Crystal; Space group; System; Theory; Remark; Result
hexagonal As2 Be1 Te1 Y2; P6̄m2, hexagonal; -; PW91; "doubtful; without LO-TO splitting"; top zone-centre optical mode 842 1/cm
orthorhombic perovskite scandium aluminate; -; under uniaxial strain of +3% in the [001] direction, other dimensions fixed; DFT-PBEsol; doubtful; energy relative to the unstrained structure 9.371 meV atom⁻¹